DFT (LDA) run on SnZn₈ (I4/mmm) finished: formation energy per atom = 0.09 eV per atom
DFT-r2SCAN run on Ni₃Pt₄IrSi₄ (Pm) finished: formation energy per atom = -0.61 eV per atom